Computed values

1T-TiSe<sub>2</sub> (P-3m1, No. 164), at 3 GPa by rev-vdW-DF2 => near-Fermi-level density of states (DOS, window half-width ≈ 0.2 eV) 0.337 states/eV per atom, ⟨v<sub>F</sub>⟩ 4.205 10⁵ m/s
Ag<sub>2</sub>MnSnS<sub>4</sub> (I-42m, No. 121) by PBE (remark: doubtful) => near-Fermi-level density of states (DOS, window half-width ≈ 0.2 eV) 0.074 states/eV per atom, electron spin polarization in an energy window around E<sub>F</sub> 19.85 %
Sn<sub>2</sub>S<sub>3</sub>Se, sheet, on the lattice of Mo2S3Se by PBEsol => near-Fermi-level density of states (DOS, window half-width ≈ 0.2 eV) 0.259 states/eV per atom
IrCu<sub>5</sub> (R-3m, No. 166), at 3 GPa by WC => near-Fermi-level density of states (DOS, window half-width ≈ 0.2 eV) 0.623 states/eV per atom
AuCu3-type YSn<sub>3</sub> (Pm-3m, No. 221) by r2SCAN => near-Fermi-level density of states (DOS, window half-width ≈ 0.2 eV) 0.521 states/eV per atom, Voigt–Reuss–Hill shear modulus 17.79 GPa, VRH-averaged elastic modulus E 48.76 GPa, elastic tensor component C<sub>11</sub> 74.40 GPa, elastic tensor component C<sub>12</sub> 57.09 GPa, elastic tensor component C<sub>44</sub> 28.69 GPa
Pt<sub>2</sub>Cu (I4/mmm, No. 139), on the lattice of Co2Cu by PBE => near-Fermi-level density of states (DOS, window half-width ≈ 0.2 eV) 0.917 states/eV per atom, ⟨v<sub>F</sub>⟩ 4.520 10⁵ m/s
TiMoSe2Te2 (P-6m2) by vdW-DF => near-Fermi-level density of states (DOS, window half-width ≈ 0.2 eV) 0.468 states/eV per atom
Ag<sub>2</sub>I<sub>3</sub> (R-3c, No. 167), at 2 GPa by PBE+D3(BJ) => near-Fermi-level density of states (DOS, window half-width ≈ 0.2 eV) 1.041 states/eV per atom
AlTiBi2O6 (Fm-3m, #225), at 6 GPa by PBE (remark: doubtful) => near-Fermi-level density of states (DOS, window half-width ≈ 0.2 eV) 0.343 states/eV per atom
SnCd<sub>3</sub>Se<sub>3</sub>Te (P4mm, No. 99) by rVV10 => near-Fermi-level density of states (DOS, window half-width ≈ 0.2 eV) 0.200 states/eV per atom
rock-salt NbC, at 10 GPa by PBEsol => near-Fermi-level density of states (DOS, window half-width ≈ 0.2 eV) 0.344 states/eV per atom, ⟨v<sub>F</sub>⟩ 8.524 10⁵ m/s, H − H<sub>ZB</sub> -825.0 meV atom⁻¹
CoNiGeSi (Pm, No. 6) by WC => near-Fermi-level density of states (DOS, window half-width ≈ 0.2 eV) 0.367 states/eV per atom
Ti<sub>2</sub>CuAl<sub>2</sub> (R3m, No. 160) by PBEsol => near-Fermi-level density of states (DOS, window half-width ≈ 0.2 eV) 0.787 states/eV per atom, free-carrier plasma energy averaged over all directions 3.575 eV, in-plane Drude plasma frequency 4.260 eV, free-carrier plasma energy in the c direction 1.429 eV, ρ<sub>0λ</sub> averaged over transport directions 15.43 10⁻¹⁶ Ω m², (ρλ)_ab 11.09 10⁻¹⁶ Ω m²
MgLu (Pm-3m, No. 221), on the lattice of MgDy by PBEsol => near-Fermi-level density of states (DOS, window half-width ≈ 0.2 eV) 1.117 states/eV per atom, ⟨v<sub>F</sub>⟩ 4.018 10⁵ m/s
WNbSe<sub>2</sub>Te<sub>2</sub> (P3m1, No. 156) by PBE+D3(BJ) => near-Fermi-level density of states (DOS, window half-width ≈ 0.2 eV) 0.582 states/eV per atom
Ru<sub>3</sub>Pd<sub>2</sub>Ge<sub>2</sub>Si<sub>3</sub> (Cmmm, No. 65) by r2SCAN => near-Fermi-level density of states (DOS, window half-width ≈ 0.2 eV) 0.286 states/eV per atom
HfN (P63/mmc) by PBE => near-Fermi-level density of states (DOS, window half-width ≈ 0.2 eV) 0.258 states/eV per atom
Mo<sub>2</sub>Ir (Fm-3m, No. 225) by r2SCAN => near-Fermi-level density of states (DOS, window half-width ≈ 0.2 eV) 0.852 states/eV per atom, ⟨v<sub>F</sub>⟩ 4.018 10⁵ m/s
B1 ScSe by PBEsol => near-Fermi-level density of states (DOS, window half-width ≈ 0.2 eV) 0.586 states/eV per atom, ⟨v<sub>F</sub>⟩ 6.737 10⁵ m/s, Voigt–Reuss–Hill shear modulus 44.11 GPa, VRH-averaged elastic modulus E 114.2 GPa, elastic tensor component C<sub>11</sub> 226.9 GPa, elastic tensor component C<sub>12</sub> 25.29 GPa
LaCu<sub>5</sub> (P6/mmm, No. 191), on the lattice of LaCo5 by MS2 => near-Fermi-level density of states (DOS, window half-width ≈ 0.2 eV) 0.618 states/eV per atom
WTiO<sub>4</sub> (Cmmm, No. 65), at 2 GPa by optB88-vdW => near-Fermi-level density of states (DOS, window half-width ≈ 0.2 eV) 0.635 states/eV per atom
NaZn<sub>2</sub>Al<sub>2</sub> (I4/mmm, No. 139) by PBEsol => near-Fermi-level density of states (DOS, window half-width ≈ 0.2 eV) 0.371 states/eV per atom
Ta<sub>2</sub>Nb<sub>3</sub>C<sub>5</sub> (P-6m2, No. 187) by r2SCAN => near-Fermi-level density of states (DOS, window half-width ≈ 0.2 eV) 0.751 states/eV per atom
Au<sub>4</sub>SnSb (R3, No. 146), at 6 GPa by r2SCAN => near-Fermi-level density of states (DOS, window half-width ≈ 0.2 eV) 0.341 states/eV per atom